DFT results

crystal & symmetry & functional & ε∞ (HSE06) \\
\hline
ordered Sn0.5Ge0.5O2 & No. 65 & HSE06, on the structure from rev-vdW-DF2 & 4.04 \\